DFT results

harmonic transition-state theory on r2SCAN+rVV10//rev-vdW-DF2 run on reaction Co(iPr-amd)2* → Co(iPr-amd)* + iPr-amd* on Co/Si-terminated CoSi(100) precovered with 10.2 H per nm², 1.56 nm² cell, iPr-amd: N,N'-diisopropylacetamidinate (remark: the same calculation in rev-vdW-DF2 missed its lab check on clean surfaces' barriers; the energy of spin polarization is rev-vdW-DF2's; only an estimate, as no saddle converged; the slab's lower magnetic state isn't used; may be too fast, as any rise to the separated fragments isn't counted; may be bound too weakly, as this method favours another spin) finished: log₁₀ of the reaction probability per gas-surface collision at 300 °C, without blocking by the layer = 0.0
harmonic transition-state theory on r2SCAN+rVV10//rev-vdW-DF2 run on elementary step IrH(PF₃)₄* → IrH(PF₃)₃* + PF₃* on Ir(111) at an O precoverage of 5.0 nm⁻², 1.61 nm² cell (remark: the same calculation in rev-vdW-DF2 missed its lab check on clean surfaces' barriers; the saddle is mainly another motion than the bond's breaking; may be too fast, as any rise to the separated fragments isn't counted) finished: log₁₀ of the forward rate constant kf (s⁻¹) at 200 °C = 5.9, log₁₀ of the forward rate constant kf (s⁻¹) at 300 °C = 6.9, log₁₀ of the forward rate constant kf (s⁻¹) at 400 °C = 7.5
DD-PBE0 run on hydrogen interstitial (H_i) in amorphous Ga-Sn oxide with Ga:Sn = 1:1, Fermi level at the conduction band minimum, against ½H2 (remark: a learned potential made the glass; not checked against measurements) finished: standard deviation of the formation energy over sites, charge state +1 = 0.18 eV, site-to-site standard deviation of the defect formation energy (q = -1, hydride only for q = -1) = 0.35 eV
RPBE//rev-vdW-DF2 run on CH₃OH* → CH₂OH* + H* on Cp-precovered Rh(211) (1.7 Cp/nm²), 1.78 nm² cell (remark: not checked against measurements; the search may have missed a lower arrangement of the layer) finished: reaction energy at infinite separation of the adsorbed species = -0.28 eV
r2SCAN with semicore states run on a-InGaO (In:Ga = 1:2), In atom (bonded to 5 O at 2.06 to 2.32 Å), defect-free, quenched sample 3 (remark: such values missed their lab check, which had only other elements; a learned potential made the glass) finished: quadrupole coupling constant C_Q of ¹¹⁵In = -149 MHz
LDA run on antipolar o-ZrO₂ (Pbca) with Sn substituted at 6.25% of the cation sites, clamped to the polar phase's (001) plane at -2% biaxial strain, in its own lowest orientation, one quasi-random Zr30Sn2O64 cell (remark: not checked against measurements) finished: energy relative to the polar o-phase (Pca2_1) film = -40.7 meV per formula unit
rev-vdW-DF2//r2SCAN+rVV10 run on zinc-blende ZnS(110), with one H2S for each top Zn, a third of them split into SH and H, etch step *Zn + *SH + HCl(g) + H2O(g) → *Zn-Cl + H2O(g) + H2S(g) (HCl turning SH into H2S, with H2O as the proton's relay), 1.22 nm² cell (remark: not checked against measurements; includes a rearrangement after desorption; the reference surface relaxed to a lower form) finished: total desorption energy of both volatile products = -0.05 eV
r2SCAN + one-dimensional multiphonon theory with HSE06 coupling run on 4H-SiC, aluminum–silicon complex (Al(Si)–Si(C)), on the quasi-cubic site of C and the quasi-cubic site of Si, net spin 1 μB at charge 0 and 0 μB at charge -1 (remark: the pair isn't bound at some charges; other routes probably dominate; such values missed their lab check badly, and real capture can be far faster) finished: direct non-radiative multiphonon capture cross-section for electrons at room temperature, defect initially in charge state 0 = 3.8e-21 cm²